Computed values

r²SCAN gives an O atom (bonded to 3 In and 1 Zn; 2.37 Å from the defect) at interstitial H (charge -1; as H on metal; nearest metals Zn at 1.8 Å, In at 1.8 Å, In at 2.6 Å, In at 3.2 Å and Ga at 3.3 Å) in InGaZnO4 (amorphous) (remark: not checked against measurements; a learned potential made the glass; usually not the lowest form at this charge; includes a lasting rearrangement of the glass; without the cell's charged background, about 0.2 eV higher per unit of positive charge; with the core hole its sign may differ) an initial-state O 1s binding-energy shift (relative to its element's mean in the defect-free film) of -0.16 eV and an initial-state O 1s binding-energy shift (relative to the same atom without the defect) of 0.01 eV.